Computed values

monoclinic HfO₂ in P2₁/c, #14, Os(Hf), net magnetization 3 μB (q = +1), 2 μB (q = 0); r2SCAN; mass-weighted structural difference ΔQ = (Σ mi ΔR_i²)^½ between charge states +1 and 0 1.56 amu^½ Å; peak atomic displacement for the +1/0 charge-state pair 0.13 angstrom
Lu-doped wurtzite Al₀.₇₅Sc₀.₂₅N with Lu on 12.5% of cation sites, σ = 0, monodomain, single SQS configuration, Al₃₀Sc₁₂Lu₆N₄₈; r2SCAN+rVV10 (remark: this method missed its lab check); piezo coefficient d33 25.9 pm/V; piezo coefficient d31 -9.5 pm/V; piezo coefficient d15 -2.3 pm/V; d33,f (clamped film, along c) 13.24 pm/V
a-InGaZnO₄ at a low density of 4.75 g/cm³, In atom (bonded to 5 O at 2.08 to 2.25 Å), pristine, quenched model 4; r2SCAN (remark: such values missed their lab check, which had only other elements; a learned potential made the glass); ¹¹⁵In quadrupolar coupling constant C_Q -180 MHz; EFG asymmetry parameter η 0.54
process ClF(g) + e⁻ → Cl(g) + F⁺(g) + 2e⁻; CCSD(T)//ωB97X-D3(BJ) (remark: not checked against measurements); Eth (thermochemical, 0 K) 19.86 eV
α-cristobalite SiO2(101) with 4.9 single silanols per nm², ordered monolayer of the silanetriol C12H25F3O3Si (O-H* + R-Si(OH)3 → O-Si(OH)2R* + H2O, R = 12,12,12-trifluorododecyl), 4.9 molecules per nm², 2 per cell; rev-vdW-DF2 (remark: the silanes aren't cross-linked); no. of gauche bonds in tails 0 per cell; average number of bonds anchoring the adsorbate to the surface 1 per molecule; mean Si_ads–O_surf bond length 1.66 angstrom
a-In–Ga–Zn–O with cation ratio In:Ga:Zn = 2:1:1, O atom (of a hydroxyl; neighbours In at 2.17 Å (which has 6 O), In at 2.25 Å (6 O), In at 2.29 Å (6 O); H at 0.967 Å; 0.97 Å from the defect) at interstitial H (charge +1; as a hydroxyl; nearest metals In at 2.7 Å, In at 2.7 Å, In at 2.8 Å, In at 3.2 Å and Ga at 3.4 Å); r2SCAN (remark: such values missed their lab check; a learned potential made the glass); oxygen-17 quadrupolar coupling C_Q -6.71 MHz; EFG asymmetry parameter η 0.47
Langmuir–Hinshelwood reaction H₂O* + Cl* → HCl* + OH* on the Si termination of PtSi(011) (axis convention b < a < c); rev-vdW-DF2; TS O···H distance (bond cleavage) 1.56 angstrom; H-Cl bond length in the transition state (forming bond) 1.38 angstrom; TS imaginary mode frequency with a frozen slab (absolute value) 47 cm^-1; Bader charge on the adsorbate in the transition state (net) -0.74 e; ZPE correction to the forward barrier -0.11 eV
cubic Al in Fm3̄m, #225, complex of off-centre F_Al with one O interstitial, cell with 108 lattice sites, solute–solute distance 2.66 Å, 1 bridging host atom, F 3-fold and O 4-fold coordinated to Al; r2SCAN (remark: not checked against measurements; may include binding to the vacancy beside F; the interaction reaches far, so further shells and periodic images may matter); Eb (positive if bound) 0.268 eV
ion-pair production in the gas phase (e + SiF₂(NH₂)₂ → SiF₂(NH₂)⁺ + NH₂⁻ + e); CCSD(T)//ωB97X-D3(BJ) (remark: not checked against measurements); Eth (thermochemical, 0 K) 11.86 eV
amorphous Ga-Zn oxide (Ga:Zn = 5:1), Ga atom (bonded to 5 O; 3.11 Å from the defect) at interstitial H (charge -1; as a hydroxyl; nearest metals Ga at 2.3 Å, Zn at 2.8 Å, Ga at 3.0 Å, Ga at 3.1 Å and Ga at 3.1 Å); r2SCAN (remark: such values missed their lab check; a learned potential made the glass; metals trap two of the electrons, and in HSE06 such forms are almost never as stable as charge +1; the sign means little, as η is near 1); ⁷¹Ga C_Q 13.7 MHz; EFG asymmetry parameter η 0.94
indium gallium oxide (amorphous, 2 In per 1 Ga), In atom (neighbours O at 2.12, 2.12, 2.16, 2.24, 2.27 and 2.38 Å; nearest metal In at 3.18 Å; 6.56 Å from the defect) at an O vacancy holding one H (charge 0; as H on metal; the missing O was bonded to 2 In and 1 Ga; nearest metals Ga at 1.9 Å, In at 2.2 Å, In at 2.3 Å, In at 3.4 Å and In at 3.5 Å); LAK on r2SCAN geometries (remark: a learned potential made the glass; this form is never the stable one in HSE06); l = 0 component of the spin population in the atom's PAW augmentation sphere 0.002 electrons; p-electron spin moment of the atom within its PAW sphere 0.001 electrons; d spin density integrated over the atom's PAW sphere 0.001 electrons
3-layer stack of H-MoTe2 in AbA BcB CaC stacking, stacking order: bottom → top, anions: uppercase; HSE06 on r2SCAN+rVV10 geometries (remark: not checked against measurements); CBM weight on layer 2 from the bottom 46 %; CBM weight on layer 3 from the bottom 15 %